First-principles data

With HSE06+D3, we obtain for CsPb$_2$Br$_5$ [Cmmm] a magnetic moment of 0.00 μB/atom.
With DFT-r2SCAN, we obtain for ScBeAs [P6$_3$/mmc] a magnetic moment of 0.00 μB/atom.